Simulation summary

| formula | system | method | remark | desorption energy of both gaseous products [eV] |
|---|---|---|---|---|
| β-Si₃N₄(10-10) with 4.5 × 10¹⁴ NH₂/cm² and 4.5 × 10¹⁴ NH/cm² | etch step (*N)3Si(NH2) + HF(g) + H2O(g) → (*N)3SiF + H2O(g) + NH3(g) (HF replacing NH2, with H2O as the proton's relay), lateral cell size: 1.32 nm² | RPBE//r2SCAN+rVV10 | not checked against measurements; a better way to the gas may need less | 0.36 |